First-principles data

GGA-PBE gives In2GaNAs2 (space group P3m1) an electronic density of states near the Fermi level (within about 0.4 eV) of 0.111 states/eV per atom.
GGA-PBE gives trigonal Al$_3$In$_3$N$_5$P (space group P3m1) (using the Ga$_3$Al$_3$N$_5$P cell parameters) an electronic density of states near the Fermi level (within about 0.4 eV) of 0.092 states/eV per atom.
LAK gives orthorhombic niobium tantalum oxide Nb$_3$TaO$_8$ (space group C222) (pressure: 8 GPa) (remark: doubtful: the average over energy may be far from the value at the Fermi level itself, and can even change the other way) an electronic density of states near the Fermi level (within about 0.4 eV) of 0.151 states/eV per atom.
rev-vdW-DF2 predicts that monoclinic hafnium tantalum niobium carbide Hf$_6$TaNbC$_8$ (space group C2/m) ((001) in-plane biaxial strain of -1.5%) has an electronic density of states near the Fermi level (within about 0.4 eV) of 0.219 states/eV per atom.